First-principles data

the Boltzmann equation for a metal (on r²SCAN's electron-phonon coupling, with PBEsol's spin-orbit correction) predicts that ZnPt<sub>4</sub>Si<sub>3</sub> (Pm) (spin-orbit: if heavy) has a phonon-limited resistivity at 300 K of 28.48 μΩ cm, a phonon-limited resistivity at 300 K along the best direction in r2SCAN, with any correction for spin-orbit coupling of 14.74 μΩ cm, a ratio of the highest to the lowest resistivity by direction in r2SCAN, with any correction for spin-orbit coupling of 3.87, a mean free path of electrons at 300 K of 8.3 nm, a Drude lifetime of the electrons at 300 K in r2SCAN, with any correction for spin-orbit coupling of 10.4 fs and a resistivity at 300 K of a square wire 8 nm wide in r2SCAN, with any correction for spin-orbit coupling of 24.2 μΩ cm.